DFT results

Task: estimate the r²SCAN+U result for heterogenite (CoO$_2$H) (No. 166).
Answer: gap slope with pressure 7.3 meV/GPa, calculated gap slope with log volume -1.69 eV, calculated least direct gap slope with log volume -1.23 eV and hydrostatic bulk modulus 231 GPa

Q: What does DFT-r2SCAN give for CaZnAs (No. 12)?
A: The gap slope with pressure is 3.5 meV/GPa, the calculated gap slope with log volume is -0.19 eV, the calculated least direct gap slope with log volume is 1.13 eV and the hydrostatic bulk modulus is 55.3 GPa.